Simulation summary

Experimentally, undoped Cu2GeHgS4 (high-temperature orthorhombic, Pmn21) has a band gap of 1.6 eV. At the PBE0+SOC level, Te incorporated on the Ge sublattice in stannite Cu2GeHgS4 (1/4 substitution) shows a calculated maximum gap around the Fermi energy of 1.676 eV and a calculated occupied-unoccupied gap of 1.676 eV.
According to HSE06, a neutral In-site vacancy (site 7 of 7) in AsIn7Sb6 (space group #160) (supercell of 42 atoms) has a density of electronic states g(E) within roughly 0.4 eV on either side of the Fermi level of 0.196 states/eV per atom.